PBEsol on HSE06 geometries gives La on Hf's site in monoclinic HfO2 [P21/c] (charge +1, spin 1, about C1 symmetry, nucleus: Hf with 7 O at 2.02 to 2.29 Å, 3.92 Å from the atom with the most spin) (remark: a lower, rearranged state exists; the isotropic part lacks core polarization) an isotropic ¹⁷⁷Hf hyperfine coupling a of 0.79 MHz and an axial ¹⁷⁷Hf hyperfine coupling b (A∥ = a + 2b) of 1.85 MHz.

r2SCAN predicts that Ca2Pd2Cd [Immm, No. 71] (r2SCAN-relaxed structure, a < b < c) has a ballistic conductance per area (across the (001) plane) of 0.401 ×10¹⁵ S/m², a ballistic conductance per area (across the (100) plane) of 0.609 ×10¹⁵ S/m², a ballistic conductance per area (across the (010) plane) of 0.508 ×10¹⁵ S/m², a ballistic conductance per area (across the (110) plane) of 0.588 ×10¹⁵ S/m², a ballistic conductance per area (across the (101) plane) of 0.606 ×10¹⁵ S/m² and a ballistic conductance per area (across the (011) plane) of 0.491 ×10¹⁵ S/m².

PBEsol ΔSCF on r2SCAN+rVV10 geometries predicts that a Cl atom (in Cl3MoO; bonded to Mo, and to 2 Mo of the surface; one of 2 alike) of the adsorbed product of the step MoOCl4 → MoOCl3* + Cl* on clean Mo(110) (θ = 0.89 nm⁻²) (remark: not checked against measurements; the product may have lower forms) has a core-level Cl 2p3/2 binding-energy shift (relative to Cl bonded to Mo in gaseous MoOCl4, after adding the adsorbate-free surface's work function) of -1.83 eV.

r2SCAN predicts that an In atom (bonded to 6 O; 3.57 Å from the defect) at an O vacancy holding one H (charge +1; as H on metal; the missing O was bonded to 3 In and 1 Zn; nearest metals In at 2.1 Å, In at 2.3 Å, Zn at 2.4 Å, In at 2.7 Å and Zn at 3.1 Å) in amorphous In-Ga-Zn-O (In:Ga:Zn = 4:2:3) (remark: not checked against measurements; a learned potential made the glass; without the cell's charged background, about 0.2 eV higher per unit of positive charge; with the core hole its sign may differ) has an initial-state In 1s binding-energy shift (relative to its element's mean in the defect-free film) of 0.15 eV and an initial-state In 1s binding-energy shift (relative to the same atom without the defect) of 0.12 eV.

r2SCAN gives a struck N lattice atom in AlN [P63mc, No. 186] (wurtzite-type, 192-atom supercell at 0 K, one trajectory, recoil atom 4-fold coordinated by Al, launched with 22.6 eV along [0.45 -1 0.55 0.56], 32° from head-on with a bonding partner, Al atom 1.6 Å along the launch line and 1.0 Å off it) (remark: not checked against measurements) a potential energy over the perfect crystal's (at the trajectory's highest frame) of 18.91 eV.

PBE0-D3(BJ)//ωB97X-D3(BJ) gives the gas-phase dissociation NiI2 → NiI + I (remark: not checked against measurements) a bond dissociation energy at 0 K of 2.55 eV.

r2SCAN+rVV10//rev-vdW-DF2 predicts that the reaction CH3NCH2* → CH2NCH2* + H* on Mo/N-terminated β-Mo2N(001) (remark: the same calculation in rev-vdW-DF2 missed its lab check) has an activation barrier from the adsorbed reactant of 0.64 eV and an energy of the transition state relative to the gas-phase reactant of -2.03 eV.

ωB97X-D3(BJ) gives gaseous SiH2(NHMe2)⁺ (doublet, cation of: (dimethylamine)dihydridosilicon) a Hirshfeld charge on the Si atom of 0.44 e, a Hirshfeld charge on each lone H on the central Si of -0.03 e, a Hirshfeld charge on the dimethylamine ligand of 0.61 e, a Hirshfeld spin population on the Si atom of 0.80, a Hirshfeld spin population on each lone H on the central Si of 0.06 and a Hirshfeld spin population on the dimethylamine ligand of 0.09.

ωB97M-V/SMD//B3LYP-D4 with 12 explicit outer waters gives H⁺ release from aqueous [In(C2O4)(H2O)4]⁺ to form dissolved [In(C2O4)(OH)(H2O)3] (ligand, in any protonation state: oxalate) (remark: this method missed its lab check; the method's mean absolute error on like measurements is 1.6 log units; a structure keeps a stray imaginary mode) a pKa at 25 °C of 4.3 and a standard Gibbs energy of reaction at 25 °C of 24.5 kJ/mol.

ωB97M-V//r2SCAN+rVV10 predicts that the reaction In(OCH3)2* + F* + CH3OH(g) → In(OCH3)3* + HF(g) at a top In atom (originally bonded to 3 O and 3 F) on fluorinated bixbyite In2O3(111), with 3.4 F per nm² (1.78 nm² cell) (remark: not checked against measurements) has a reaction energy of the ligand's uptake of 0.15 eV.

ωB97M-V//ωB97X-D3(BJ) gives gaseous InH3(AsH3) (name: (arsine)trihydridoindium) a change in the cation's energy on relaxing from the neutral's geometry (the cation is in loosely held pieces) of -2.50 eV.

r2SCAN+rVV10 gives wurtzite GaN with Zn on 4.17% of the cation sites and Si on 4.17% of the cation sites (stress-free, one quasi-random Ga44Zn2Si2N48 cell) (remark: not checked against measurements) a longitudinal sound speed along c at open circuit of 8.24 km/s.

ωB97M-V/C-PCM//B3LYP-D4 gives Si–O bond cleavage in SiH(OH)2–OSiH3 (HSQ cluster model) by HF in aqueous solution (3 extra explicit H2O, [etchant] = 1 M, associative pathway) (remark: this method missed its lab check; the change with temperature is unreliable) a log10 of the Eyring rate per bond in s⁻¹ (80 °C, 1 mol/L of etchant) of 2.5.

HSE06 on r2SCAN geometries predicts that an In atom (with a share of the trapped electrons; neighbours O at 2.15, 2.25, 2.50 and 2.52 Å; nearest metal Zn at 2.70 Å; 2.47 Å from the defect) at an O vacancy holding one H (charge -1; as H on metal; the missing O was bonded to 1 In, 1 Ga and 1 Zn; nearest metals Zn at 1.6 Å, Ga at 2.0 Å, In at 2.5 Å, Ga at 3.2 Å and Zn at 3.7 Å) in InGaZnO4 (amorphous, low density, 4.75 g/cm³) (remark: such values missed their lab check, which had only other elements; a learned potential made the glass; metals trap two of the electrons, and in HSE06 such forms are almost never as stable as charge +1) has a quadrupole coupling C_Q of ¹¹⁵In of 301 MHz and a field-gradient asymmetry η of 0.85.

LC-ωPBE-D3(BJ)/SMD//B3LYP-D4 gives aqueous-phase rupture of the Si–O linkage by H3PO4 in aluminum silicate modeled as the cluster Si(OH)3-OAl(OH)2(H2O) (3 extra explicit H2O, [etchant] = 1 M, associative pathway) (remark: this method missed its lab check; the metal has fewer neighbors than in many solids, so may react far more easily than its film; the metal may hold too few waters; forms with a further bridge, which can be much lower, were left out) a Gibbs energy barrier at 25 °C (largest rise from the reactants or any minimum reached first) of 52.3 kJ/mol and a log10 of the Eyring rate per bond in s⁻¹ (25 °C, 1 mol/L of etchant) of 3.6.

r2SCAN+rVV10 gives the antipolar Pbca phase of ZrO2 with Lu and Ta substituted on 6.25% and 6.25% of the cation sites, respectively (zero pressure, one Zr28Lu2Ta2O64 SQS) a volume per cation site of 33.61 Å³.